Crystal, Symmetry, System, Theory, Density of states within about 0.2 eV of the Fermi energy [states/eV per atom]
monoclinic C₃Ta₂Zr, C2/c, "(010) surface plane, 9.6 Å film", DFT (r2SCAN), 0.337
tetragonal GeSc₂, P4/nmm, "(100) surface plane, 10.1 Å film", DFT-LDA, 1.171
hexagonal AuInSc, P6₃/mmc, "(10-10) surface plane, 16.5 Å film", DFT (PBEsol), 0.612
tetragonal Ru₃Si₂W, P4/mmm, "(101) surface plane, 11.0 Å film", rev-vdW-DF2, 0.585